First-principles data

crystal; symmetry; system; functional; lattice constant a [Å]; lattice constant b [Å]; lattice constant c [Å]; density [g/cm³]; mean distance to the nearest neighbour [Å]
TlCrO2Cl2; Pmm2; spins ferromagnetic; r²SCAN+rVV10; 3.392; 3.951; 8.124; 5.479; 2.197